First-principles data

crystal  system  functional  remark  common logarithm of the net per-site reaction rate in s⁻¹ at 150 °C, competition from other reactions ignored  common logarithm of the net per-site reaction rate in s⁻¹ at 250 °C, competition from other reactions ignored  common logarithm of the net per-site reaction rate in s⁻¹ at 350 °C, competition from other reactions ignored  common logarithm of the net per-site reaction rate in s⁻¹ at 450 °C, competition from other reactions ignored
methylated amorphous SiO2 with 2.8 Si-CH3/nm² and 1.4 OH/nm² (model of SiOCH)  reaction O-H* + GeCl4 → O-GeCl3* + HCl, cell footprint 1.45 nm², gas pressure set to 10 Pa  transition-state theory on ωB97M-V//r2SCAN+rVV10  r2SCAN+rVV10 missed its lab check on sticking probabilities; one patch of a glass that a learned potential made; the slab may have a lower form  -8.6  -7.0  -6.0  -5.2